r2SCAN+rVV10 shifted to the HSE06 gap gives rhombohedral K3Tb3PaS8 [R-3m, no. 166] a long-wavelength limit of the optical refractive index n∞ of 2.11, an ε_inf of 4.44, a real part of the complex refractive index at 589 nm of 2.22, a static electronic birefringence of 0.148, a birefringence at a wavelength of 589 nm of 0.274 and an energy at which direct absorption first reaches 1 per micrometre of 1.96 eV.
r2SCAN+rVV10 shifted to the HSE06 gap predicts that orthorhombic Cs3CdI5 [Pnma, no. 62] has a long-wavelength limit of the optical refractive index n∞ of 1.85, an ε_inf of 3.42, a real part of the complex refractive index at 589 nm of 1.90, a static electronic birefringence of 0.026, a birefringence at a wavelength of 589 nm of 0.028 and an Abbe coefficient of 22.
r2SCAN shifted to the HSE06 gap predicts that monoclinic Ba2LaNbO6 [C2/m, no. 12] has a long-wavelength limit of the optical refractive index n∞ of 2.06, an ε_inf of 4.25, a real part of the complex refractive index at 589 nm of 2.11, a static electronic birefringence of 0.020, a birefringence at a wavelength of 589 nm of 0.022 and an Abbe coefficient of 31.
r2SCAN+rVV10 shifted to the HSE06 gap gives PbVO3Cl [Pnma] a long-wavelength limit of the optical refractive index n∞ of 2.29, an ε_inf of 5.26, a real part of the complex refractive index at 589 nm of 2.39, a static electronic birefringence of 0.106, a birefringence at a wavelength of 589 nm of 0.120 and an Abbe coefficient of 16.
r2SCAN+rVV10 shifted to the HSE06 gap gives Mg(XeF2)2(AsF6)2 [Pbam] a long-wavelength limit of the optical refractive index n∞ of 1.49, an ε_inf of 2.23, a real part of the complex refractive index at 589 nm of 1.51, a static electronic birefringence of 0.166, a birefringence at a wavelength of 589 nm of 0.179 and an Abbe coefficient of 51.
r2SCAN shifted to the HSE06 gap gives Ca3(BO3)P [P63/mmc] a long-wavelength limit of the optical refractive index n∞ of 2.16, an ε_inf of 4.67, a real part of the complex refractive index at 589 nm of 2.31, a static electronic birefringence of 0.109, a birefringence at a wavelength of 589 nm of 0.164 and an Abbe coefficient of 9.8.
r2SCAN+rVV10 shifted to the HSE06 gap gives orthorhombic Ba2LaZnSe5 [Cmc21, no. 36] a long-wavelength limit of the optical refractive index n∞ of 2.72, an ε_inf of 7.41, a real part of the complex refractive index at 589 nm of 2.75, a static electronic birefringence of 0.469, a birefringence at a wavelength of 589 nm of 1.070 and an energy at which direct absorption first reaches 1 per micrometre of 1.08 eV.
r2SCAN shifted to the HSE06 gap gives monoclinic Na3Mg2SbO6 [C2/m, no. 12] a long-wavelength limit of the optical refractive index n∞ of 1.71, an ε_inf of 2.92, a real part of the complex refractive index at 589 nm of 1.73, a static electronic birefringence of 0.038, a birefringence at a wavelength of 589 nm of 0.040 and an Abbe coefficient of 46.